With rev-vdW-DF2//r²SCAN+rVV10, we obtain for MoF6 adsorbed on a full inhibitor layer of (dimethylamino)trimethylsilane (bound by SiMe3(NMe2) → SiC5H14N* + ½ H2; 2.0 per nm²), less one molecule per cell, on pristine W(110) (1.48 nm² surface unit cell) (remark: not checked against measurements) a molecular E_ads, negative for exothermic adsorption of -3.20 eV.
With transition-state theory on r²SCAN+rVV10, we obtain for the reaction Hf(NMe2)4 → Hf(NMe2)3* + NMe2* (Hf(NMe2)4 = tetrakis(dimethylamido)hafnium) at a full inhibitor layer of aniline (bound by aniline → C6H6N* + ½ H2; 3.9 per nm²) on pristine Cu(100) (1.01 nm² supercell, gas pressure 10 Pa) (remark: not checked against measurements; a higher saddle may lie on the way; a lower path may exist; an unconfirmed saddle; the inhibitors move aside, over an unknown barrier; with estimated vibrations) a log10 of the attempt frequency for reaction from the adsorbed state in s⁻¹ at 250 °C of 9.9 and a lg(k/s⁻¹) for the reaction starting from the adsorbed state, 250 °C of -17.3.
With optB88-vdW//r²SCAN+rVV10, we obtain for the reaction Ru(EtCp)* + H2 → RuH(EtCp)* + H* (with that H on an atom that held the fragment) on amorphous MoO3 with 4.1 OH per nm² (a model of molybdenum's native oxide), carrying the product of O-H* + Ru(EtCp)(dmpd) → O-Ru(EtCp)* + Hdmpd (1.46 nm² surface unit cell) (remark: not checked against measurements; one patch of a glass that a learned potential made; the precursor's own reaction is doubtful) a reaction energy with the products still adsorbed, referenced to the separated reactants of -0.18 eV.
With transition-state theory on optB88-vdW//r²SCAN+rVV10, we obtain for the reaction AlCl3 → AlCl2* + Cl* at a full inhibitor layer of butanethiol (bound by BuSH → C4H9S* + ½ H2; 5.9 per nm²), less one molecule per cell, on bare Mo(110) (1.54 nm² cell, gas at 10 Pa) (remark: not checked against measurements; from a constrained structure, not a true saddle; the top may be a constrained point on the way into the layer; with estimated vibrations) a lg(k/s⁻¹) for the reaction starting from the adsorbed state, 250 °C of 5.8.
Calculations on the reaction O-H* + HfCpCl3 → O-HfCl3* + CpH (HfCpCl3 = trichloro(cyclopentadienyl)hafnium) at a full inhibitor layer of acetylacetone (enol) (bound by Hacac + OH* → C5H7O2* + H2O; 3.3 per nm²), less one molecule per cell, on OH-terminated amorphous HfO2 (6.7 OH nm⁻²) (1.19 nm² supercell, gas pressure 10 Pa) with transition-state theory on ωB97M-V//r²SCAN+rVV10 (remark: not checked against measurements; one patch of a glass that a learned potential made; with estimated vibrations) yield a log10 of the net rate per site in s⁻¹ at 150 °C, ignoring competing reactions of -12.7, a log10 of the net rate per site in s⁻¹ at 250 °C, ignoring competing reactions of -10.6 and a log10 of the net rate per site in s⁻¹ at 350 °C, ignoring competing reactions of -9.2.
With r²SCAN+rVV10, we obtain for the reaction C6H6O3P* + H* → C6H6 + HO3P* at a full inhibitor layer of phenylphosphonic acid (bound by PhPO3H2 + OH* → PC6H6O3* + H2O; 3.4 per nm²) on OH-terminated amorphous SiO2 (4.1 OH nm⁻²) (1.45 nm² surface unit cell) (remark: this method missed its lab check on layers' densities and losses; one patch of a glass that a learned potential made; other bonds change too; the slab has a lower form) a kinetic barrier of 3.27 eV, a greatest barrier out of a local minimum on the reaction path of 3.33 eV, a heat of reaction at the DFT energy level (ΔE), to adsorbed products of 0.13 eV, a ΔE_rxn (separated products) of 0.59 eV and a reaction energy for desorption of the gaseous product of 0.46 eV.
With rev-vdW-DF2//r²SCAN+rVV10, we obtain for the reaction TiBr4 → TiBr4* (between the inhibitors) at a full inhibitor layer of butanethiol (bound by BuSH → C4H9S* + ½ H2; 5.7 per nm²), less one molecule per cell, on pristine Ru(0001) (1.57 nm² surface unit cell) (remark: not checked against measurements; the inhibitors move aside, over an unknown barrier) a reaction energy with the products still adsorbed, referenced to the separated reactants of -1.38 eV.
Calculations on the reaction Ru(tmm)(CO)3 → Ru(tmm)(CO)2* + CO* (Ru(tmm)(CO)3 = tricarbonyl(trimethylenemethane)ruthenium) at a full inhibitor layer of diethyl sulfide (bound by Et2S → C2H5S* + C2H5*; 2.2 per nm²) on clean TiN(100) surface (1.78 nm² surface unit cell) with r²SCAN+rVV10 (remark: not checked against measurements; other bonds change too) yield a reaction energy with the products still adsorbed, referenced to the separated reactants of 0.04 eV.